Simulation summary

Within DFT (r2SCAN), a substitutional In impurity at the Pd site in tetragonal intermetallic PtPdNi6 (space group P4/mmm) (1-in-4 replacement) is found to have a density of states N(E) averaged over approximately E_F ± 0.4 eV of 1.022 states/eV per atom, a spin polarization near the Fermi level of -68.63 %, a total spin magnetic moment of the cell of 20.21 Bohr magnetons and a maximum site-projected spin moment of 0.849 Bohr magnetons.